| Compound | Space group | System | Theory | Result |
|---|---|---|---|---|
| Cr₇Ge | Im3̄m, cubic | - | r2SCAN | density 6.85 g/cm³; energy above competing phases 27 meV/atom; cohesive energy 3.51 eV/atom; states at Fermi level 0.44 per eV per atom |
| CoSiTe₃ | R3̄, rhombohedral | nonmagnetic calculation | r²SCAN+rVV10 | formation energy -0.12 eV per atom |
| Mn₄CoSiB₂ | C2/m, monoclinic | - | r2SCAN | largest atomic moment 2.41 μB; magnetisation 1.53 T; size of the spin polarisation at Fermi level 19 %; lead of parallel spins over the best other order 35 meV per magnetic atom |
| Mg2CoSe3 | R-3m | - | r²SCAN+rVV10 | formation energy -1.00 eV per atom |